First-principles data

ωB97X-D3(BJ) run on gaseous WCpH2⁻, triplet, anion of: (cyclopentadienyl)dihydridotungsten finished: lowest net Hirshfeld spin on a single-atom hydrogen ligand of the tungsten center = 0.03, max. Hirshfeld spin on one terminal H atom at the central W = 0.04